| formula | symmetry | system | functional | surface energy [J/m2] |
|---|---|---|---|---|
| actinium phosphide | Fm-3m | (100) surface plane | r²SCAN | 0.6 |